Simulation summary

C12H8MnN6O5 (P-1) by r²SCAN+rVV10 shifted to the HSE06 gap => onset of direct absorption at 1 per μm 3.20 eV, theoretical onset above band gap 0.01 eV, onset of direct absorption at 10 per μm 3.42 eV, direct absorption at 589 nm 0.00 per μm, efficiency of an ideal solar cell 0.5 μm thick by direct absorption 2.3 %
SbP3O9 (Cc) by r²SCAN shifted to the HSE06 gap => onset of direct absorption at 1 per μm 6.13 eV, theoretical onset above band gap 0.08 eV, onset of direct absorption at 10 per μm 6.24 eV, direct absorption at 589 nm 0.00 per μm, efficiency of an ideal solar cell 0.5 μm thick by direct absorption 0.0 %
Cs2PaOI5 (I4mm) by r²SCAN+rVV10 shifted to the HSE06 gap => onset of direct absorption at 1 per μm 3.52 eV, theoretical onset above band gap 0.16 eV, onset of direct absorption at 10 per μm 3.78 eV, direct absorption at 589 nm 0.00 per μm, efficiency of an ideal solar cell 0.5 μm thick by direct absorption 1.2 %
BaCaSn2O6 (Pmn2_1) by r²SCAN shifted to the HSE06 gap => onset of direct absorption at 1 per μm 3.67 eV, theoretical onset above band gap 0.32 eV, onset of direct absorption at 10 per μm 4.49 eV, direct absorption at 589 nm 0.00 per μm, efficiency of an ideal solar cell 0.5 μm thick by direct absorption 0.9 %
Y2MnSnO6 (R3) by r²SCAN+U shifted to the HSE06 gap => onset of direct absorption at 1 per μm 4.27 eV, theoretical onset above band gap 0.93 eV, onset of direct absorption at 10 per μm 4.92 eV, direct absorption at 589 nm 0.00 per μm, efficiency of an ideal solar cell 0.5 μm thick by direct absorption 0.2 %
C12H17MnN3 (P-1) by r²SCAN+rVV10 shifted to the HSE06 gap => onset of direct absorption at 1 per μm 4.11 eV, theoretical onset above band gap 0.02 eV, onset of direct absorption at 10 per μm 5.55 eV, direct absorption at 589 nm 0.00 per μm, efficiency of an ideal solar cell 0.5 μm thick by direct absorption 0.0 %
LaGa3(BO3)4 (R32) by r²SCAN shifted to the HSE06 gap => onset of direct absorption at 1 per μm 6.96 eV, theoretical onset above band gap 0.36 eV, onset of direct absorption at 10 per μm 7.47 eV, direct absorption at 589 nm 0.00 per μm, efficiency of an ideal solar cell 0.5 μm thick by direct absorption 0.0 %
RaAl2As2O7 (R32) by r²SCAN shifted to the HSE06 gap => onset of direct absorption at 1 per μm 5.78 eV, theoretical onset above band gap 0.04 eV, onset of direct absorption at 10 per μm 5.80 eV, direct absorption at 589 nm 0.00 per μm, efficiency of an ideal solar cell 0.5 μm thick by direct absorption 0.0 %
NaLiGeF6 (P312) by r²SCAN shifted to the HSE06 gap => onset of direct absorption at 1 per μm 9.14 eV, theoretical onset above band gap 0.26 eV, onset of direct absorption at 10 per μm 9.52 eV, direct absorption at 589 nm 0.00 per μm, efficiency of an ideal solar cell 0.5 μm thick by direct absorption 0.0 %
CaN2I2 (C2/m) by r²SCAN shifted to the HSE06 gap+SOC => onset of direct absorption at 1 per μm 5.29 eV, theoretical onset above band gap 0.74 eV, onset of direct absorption at 10 per μm 5.33 eV, direct absorption at 589 nm 0.00 per μm, efficiency of an ideal solar cell 0.5 μm thick by direct absorption 0.0 %
silicon(IV) oxide (SiO2) (Imma) by r²SCAN shifted to the HSE06 gap => onset of direct absorption at 1 per μm 9.04 eV, theoretical onset above band gap 1.77 eV, onset of direct absorption at 10 per μm 9.47 eV, direct absorption at 589 nm 0.00 per μm, efficiency of an ideal solar cell 0.5 μm thick by direct absorption 0.0 %
Rb2HoTmS4 (P2/m) by r²SCAN+rVV10 shifted to the HSE06 gap (remark: 4f levels left out) => onset of direct absorption at 1 per μm 3.92 eV, theoretical onset above band gap 0.70 eV, onset of direct absorption at 10 per μm 3.99 eV, direct absorption at 589 nm 0.00 per μm, efficiency of an ideal solar cell 0.5 μm thick by direct absorption 0.1 %
NaAgSnBr4 (Imma) by r²SCAN+rVV10 shifted to the HSE06 gap => onset of direct absorption at 1 per μm 3.25 eV, theoretical onset above band gap 0.16 eV, onset of direct absorption at 10 per μm 3.69 eV, direct absorption at 589 nm 0.00 per μm, efficiency of an ideal solar cell 0.5 μm thick by direct absorption 2.4 %
hafnium zirconate (HfZrO4) (I4_1md) by r²SCAN shifted to the HSE06 gap => onset of direct absorption at 1 per μm 6.01 eV, theoretical onset above band gap 0.08 eV, onset of direct absorption at 10 per μm 6.25 eV, direct absorption at 589 nm 0.00 per μm, efficiency of an ideal solar cell 0.5 μm thick by direct absorption 0.0 %
FrUSbO6 (Imma) by r²SCAN shifted to the HSE06 gap => onset of direct absorption at 1 per μm 4.06 eV, theoretical onset above band gap 0.76 eV, onset of direct absorption at 10 per μm 4.26 eV, direct absorption at 589 nm 0.00 per μm, efficiency of an ideal solar cell 0.5 μm thick by direct absorption 0.1 %
Be(IO3)2 (C2/c) by r²SCAN+rVV10 shifted to the HSE06 gap => onset of direct absorption at 1 per μm 4.95 eV, theoretical onset above band gap 0.00 eV, onset of direct absorption at 10 per μm 5.43 eV, direct absorption at 589 nm 0.00 per μm, efficiency of an ideal solar cell 0.5 μm thick by direct absorption 0.0 %